Computed values

| compound | symmetry | case | functional | remark | magnetization M [Bohr magnetons per atom] |
|---|---|---|---|---|---|
| MnFe2Al3 | - | (101) film, about 8 Å thick ({310} on the underlying cubic axes), with In for the outermost Al | GGA-PBEsol | doubtful | 0.8 |
| Al1 Co1 Ni1 Ru1 | - | slab model of the (100) surface, ~7 Å thick, outermost Al replaced by Pt | vdW-DF-C09 | - | 0.7 |
| Co2 Ge2 Sm1 | I4/mmm | - | HISS | - | 1.2 |
| Fe5 Pt1 | R3̄m | (112̄0) facet, film thickness 7.7 Å | HSE06 | not the ground state | 2.7 |
| Mn2AlO6 | - | (10-10) film, about 8 Å thick (on the ordered crystal's own axes), with Zn for the outermost Mn | LDA | doubtful: the run may have ended in a false, metastable or unconverged electronic or spin state | 0.0 |
| Co3 Ni1 Pd1 | R3m | (112̄0) facet, film thickness 7.6 Å | GGA-PBEsol | - | 1.2 |
| Rb2VF2Cl4 | C2/m | (110) surface, 22.4 Å film | LDA+U | - | 0.1 |
| MnCo5 | P4/mmm | (110) surface, 10.3 Å film | GGA-PBEsol | doubtful | 1.4 |
| LiFeSn2O6 | C2/c | (001) surface, 5.5 Å film | LDA+U | not the ground state | 0.5 |
| Mn1 N3 Sr1 Zr1 | - | slab model of the (110) surface, roughly 9 angstroms thick, using the ordered phase's crystallographic axes, outermost strontium atoms replaced by lead | r²SCAN | - | 0.5 |
| C2 Cr1 Ta1 | P4/mmm | (110) facet, film thickness 4.3 Å | LDA | doubtful | 0.0 |
| Mo1 S10 Sn4 | C2/m | 2D sheet, 1L | rVV10 | - | 0.1 |
| Ni2 Pt1 | C2/m | - | LDA | - | 0.5 |
| Co5Al3 | Cmmm | - | r²SCAN | - | 0.7 |
| Ni4 O5 Zn1 | - | slab model of the (001) surface, ~7 Å thick ({110} of the parent cubic lattice), outermost Ni replaced by Fe | r²SCAN | - | 1.2 |
| ZrMnPt2 | - | (100) film, about 8 Å thick, with Fe for the outermost Mn | GGA-PBEsol | - | 0.7 |